Calculated properties

| Compound | Space group | System | Theory | Enthalpy of formation [eV per atom] |
|---|---|---|---|---|
| GaC2H6TeCl | P1 | - | r2SCAN+rVV10 | -0.4 |
| Ba2Ru3Ga8 | C2/m | - | r²SCAN | -0.4 |
| Ir2SnTe | Pmmn, orthorhombic | - | r²SCAN | -0.1 |
| Rb4Dy3BiO8 | P63/mmc, hexagonal | - | HSE | -2.4 |
| Ti3N | P6322, hexagonal | - | r²SCAN | -1.1 |
| Cd7Zn2(OH)Se2S6Cl | P21/m, monoclinic | - | HSE06+D3 | -0.8 |
| Sc11Hg4B20 | P-6m2, hexagonal | - | r²SCAN | -0.8 |
| Pt7Te2 | R32, rhombohedral | - | r2SCAN+D4 | 0.0 |
| BiCdZnO2(PO4) | Pnma, orthorhombic | - | r²SCAN | -1.9 |
| Y7Cu16TcO32 | C2, monoclinic | - | r2SCAN+U | -1.8 |
| MnCoAs2 | P-3m1, trigonal | - | r²SCAN | -0.3 |
| U16Zr16C31 | R3m, rhombohedral | nonmagnetic calculation | r²SCAN | -0.6 |
| Hf5As4 | P-3m1, trigonal | - | r²SCAN | -0.9 |
| PbGa2S4 | Fddd | - | r2SCAN+rVV10 | -0.8 |
| Pr5In2As4 | I4/mmm, tetragonal | - | r²SCAN | -1.4 |
| KHf4N5 | R-3m, rhombohedral | - | GGA-PBEsol | -1.6 |
| Ta8W7As4 | I4/mmm, tetragonal | - | r²SCAN | -0.2 |
| AgCuAuTaTe4 | P-42m, tetragonal | - | r2SCAN+rVV10 | -0.2 |
| TlPr7V4O16(AsO4)4 | I-42m, tetragonal | - | r²SCAN | -2.7 |
| NbPtSn | F-43m, cubic | - | r²SCAN | -0.4 |
| wurtsalt ZnZrN2 | P3m1 | - | HSE | -1.0 |
| Cu4ScIn3Si4S16 | P-4, tetragonal | - | r²SCAN | -0.8 |
| W3ReGa2C | Fd-3m, cubic | - | GGA-PBEsol | 0.1 |
| Ru3B2 | P-62m, hexagonal | - | r²SCAN | -0.2 |
| RbTaTeO6 | P2/c, monoclinic | - | HSE | -2.0 |
| PdCu5Sb3 | Pmmn, orthorhombic | - | LDA | -0.1 |
| Ag15AuGa8B8O32 | I-4, tetragonal | - | r2SCANh | -1.5 |
| Mn3CoSi4 | R3, rhombohedral | - | r²SCAN | -0.3 |
| TeSe3O | P1, triclinic | - | r2SCAN+D4 | -0.2 |
| SrLa6Al2ThN6 | Amm2, orthorhombic | - | r²SCAN | -1.2 |
| Ba4Mg3AsO | I4/mcm, tetragonal | - | r2SCAN+rVV10 | -0.9 |
| Mg21Ta10N30 | Cm | - | GGA-PBEsol | -1.1 |